Calculated properties

We ran SCAN+rVV10 on Pd replacing Nb in niobium sulfide (NbS) (P-3m1) (1 in 18) (remark: doubtful: it includes the strain energy of another functional's geometry) and found that its substitutional energy is 0.97 eV.
We ran PET-OMat-S (machine-learned potential) on P replacing S in cesium actinium sulfide (CsAcS2) (R-3m) (1 in 14) and found that its substitutional energy is 3.15 eV.
We ran SOGGA on In replacing Au (next to 10 Au and 2 Sn) in ζ′-SnAu5 (1 in 20) (remark: doubtful: it includes the strain energy of another functional's geometry) and found that its substitutional energy is -0.40 eV.
We ran DFT (r2SCAN) on substitutional In in fcc Cu (1 in 27) (remark: doubtful) and found that its substitutional energy is 0.29 eV.
We ran r2SCAN+D3(BJ)-ATM on Hf replacing Y in yttrium gold aluminum germanide (Y3AuAl3Ge2) (P31m) (1 in 9) and found that its substitutional energy is 1.24 eV.
When Ag replacing Cu in potassium sodium copper arsenide (KNaCuAs) (P2_1/m) (1 in 8) is calculated with r2SCAN+SOC (remark: doubtful: it includes the strain energy of another functional's geometry), the substitutional energy is -0.03 eV.
We ran r2SCAN+rVV10 on Rh replacing Ni in intermetallic PtNiCu2 (I4/mmm) (1 in 8) (remark: doubtful: the cells may be in different spin or electronic states, so their differences needn't come from the stated change) and found that its substitutional energy is 0.29 eV.
When In replacing Zn (site 1 of 5) in Zn5CdSSe5 (P3m1) (1 in 15) is calculated with hybrid DFT (HSE06) (remark: doubtful: it includes the strain energy of another functional's geometry), the substitutional energy is 1.71 eV.